First-principles data

When Co3PtN (space group Pm-3m) is calculated with PET-OMat-S (machine-learned potential), the G_H is 104.0 GPa, the Young's modulus E in the Hill approximation is 268.6 GPa, the elastic stiffness coefficient c11 is 364.2 GPa, the elastic stiffness coefficient c12 is 140.6 GPa, the elastic stiffness coefficient c44 is 98.99 GPa and the Poisson's ratio from the Hill-averaged bulk and shear moduli is 0.292. We ran PET-OMat-S (machine-learned potential) on Al3AsSb2 (space group P3m1) and found that its G_H is 30.58 GPa, its Young's modulus E in the Hill approximation is 76.88 GPa, its elastic stiffness coefficient c11 is 97.66 GPa, its elastic stiffness coefficient c12 is 32.46 GPa, its elastic stiffness coefficient c13 is 26.18 GPa and its elastic stiffness coefficient c33 is 109.9 GPa. We ran DFT-PBEsol on InGa2Al3As4BiSb (space group Cm) and found that its G_H is 30.84 GPa, its Young's modulus E in the Hill approximation is 78.56 GPa, its maximum zone-centre vibrational frequency of the computational cell is 348.6 cm^-1, its formation energy referenced to the Cm phases of InGa2Al3As4Sb2 and InGa2Al3As4Bi2 is 1.744 meV atom⁻¹, its Poisson's ratio from the Hill-averaged bulk and shear moduli is 0.274 and its polycrystalline P-wave velocity is 4.386 km s⁻¹. When Mo4ZnInC2 (space group P-6m2) is calculated with PET-MAD-S 1.6 (machine-learned potential), the G_H is 81.89 GPa, the Young's modulus E in the Hill approximation is 211.7 GPa, the elastic stiffness coefficient c11 is 275.9 GPa, the elastic stiffness coefficient c12 is 123.1 GPa, the elastic stiffness coefficient c13 is 115.5 GPa and the elastic stiffness coefficient c33 is 271.2 GPa. When RbO (space group Immm) is calculated with PET-OMAD-S (machine-learned potential), the G_H is 7.96 GPa, the Young's modulus E in the Hill approximation is 21.79 GPa, the Poisson's ratio from the Hill-averaged bulk and shear moduli is 0.369, the polycrystalline P-wave velocity is 3.142 km s⁻¹, the aggregate shear-wave velocity V_S is 1.431 km s⁻¹ and the Debye temperature Θ_D from the average sound velocity is 172.2 K. We ran PET-OMAD-S (machine-learned potential) on In5P3Sb2 (space group R3m) and found that its G_H is 23.22 GPa, its Young's modulus E in the Hill approximation is 60.78 GPa, its elastic stiffness coefficient c11 is 85.75 GPa, its elastic stiffness coefficient c12 is 36.53 GPa, its elastic stiffness coefficient c13 is 33.17 GPa and its elastic stiffness coefficient c33 is 99.43 GPa. When In3GaAlAs5 (space group R3m) is calculated with PET-OMAD-S (machine-learned potential), the G_H is 27.84 GPa, the Young's modulus E in the Hill approximation is 71.79 GPa, the elastic stiffness coefficient c11 is 98.64 GPa, the elastic stiffness coefficient c12 is 37.29 GPa, the elastic stiffness coefficient c13 is 32.71 GPa and the elastic stiffness coefficient c33 is 108.8 GPa. We ran PET-OMat-S (machine-learned potential) on Ag3Y6Al2In (space group Immm) and found that its G_H is 27.97 GPa, its Young's modulus E in the Hill approximation is 72.84 GPa, its Poisson's ratio from the Hill-averaged bulk and shear moduli is 0.302, its polycrystalline P-wave velocity is 4.149 km s⁻¹, its aggregate shear-wave velocity V_S is 2.209 km s⁻¹ and its Debye temperature Θ_D from the average sound velocity is 252.1 K.